DFT results

- Mg2SnGeP4 (I-4): r2SCAN meta-GGA (remark: signs depend on the cell's orientation) piezoelectric modulus e14 0.12 C m⁻², piezoelectric modulus e15 0.02 C m⁻², piezoelectric modulus e31 -0.01 C m⁻², piezoelectric modulus e36 0.14 C m⁻²